Calculated properties

According to PET-OMAD-S (machine-learned potential), ordered Ge0.0625Si0.9375 in No. 38 (under biaxial strain of -2.4% in the (010) plane, other dimensions fixed) has a strain energy per atom of 15.83 meV atom⁻¹ and an average in-plane normal stress (+ tensile, − compressive) of -5.474 GPa. At the SevenNet-0 (machine-learned potential) level, SrCaRu2O6 in No. 121 (uniaxial strain ∥ [100]: +2%, transverse dimensions constant) shows a strain energy per atom of 2.909 meV atom⁻¹ and a uniaxial stress (tension positive) of 3.759 GPa.